formula	case	method	electronic DOS in a window of about ±0.2 eV centered on the Fermi energy [states/eV per atom]
AlSr	thin (10-10)-oriented layer, ≈12 Å thick, Al → In substitution at the outermost Al sites	TM	0.987